crystal; symmetry; method; average Bader charge of Pt [e]; average Bader charge of Rh [e]; average Bader charge of Te [e]
PtRh3Te8; C2/m; r2SCAN+rVV10; -0.47; -0.21; 0.14